HSE06 hybrid DFT run on Ge2Si3 (C2/c), (110) surface, 9.4 Å film, hydrogen-capped finished: electron affinity = 3.15 eV
DFT (PBEsol) run on Pt3S2Te2Se2, ultrathin sheet finished: electron affinity = 4.36 eV
rVV10 run on P2S3 (#31), ultrathin sheet, 1-layer finished: electron affinity = 3.82 eV
HSE06 hybrid DFT run on SrMg2O3 (Immm), (100) surface, 8.3 Å film finished: electron affinity = 1.90 eV
HSE12s run on CdGaSbTe (R3m), (11-20) surface, 6.6 Å film finished: electron affinity = 4.24 eV
HSE06 hybrid DFT run on (100) ordered In0.5Al0.5S surface (#140), film thickness 7.8 Å finished: electron affinity = 4.85 eV
rVV10 run on Hf2ZrS4Se2 (#8), ultrathin sheet, 2L finished: electron affinity = 5.25 eV
HSE06 hybrid DFT run on (010) Sc2InAl2N5 surface (#44), film thickness 8.8 Å finished: electron affinity = 1.93 eV
HSE06 hybrid DFT run on MgSc2SnO6, (10-10)-oriented film, about 9 Å thick, orientation given in the ordered crystal's axes, with aluminum in place of the outermost scandium finished: electron affinity = 4.58 eV
WC run on (100) AgBiSF2 surface (#63), film thickness 7.6 Å finished: electron affinity = 3.39 eV
AM05 run on (100) Cs2VOF5 surface (#107), film thickness 9.3 Å finished: electron affinity = 4.60 eV
WC run on (11-20) ordered Al0.5Ga0.5N surface (#156), film thickness 6.3 Å finished: electron affinity = 3.51 eV
HSE06 hybrid DFT run on (100) Pb3SSe2 surface (#11), film thickness 14.8 Å finished: electron affinity = 3.83 eV
HSE06 hybrid DFT run on Cd4Se3Te (R3m), (11-20) surface, 6.6 Å film finished: electron affinity = 3.78 eV
r2SCAN meta-GGA run on (10-10) Al3AsSb2 surface (#186), film thickness 3.7 Å finished: electron affinity = 3.47 eV
optPBE-vdW run on (100) BaCuAs surface (#109), film thickness 4.4 Å finished: electron affinity = 2.17 eV